Simulation summary

* TaMoS2Se2 [#187], (0001) in-plane biaxial strain of -2.4%: PBE+D3(BJ) volume 18.5 Å³/atom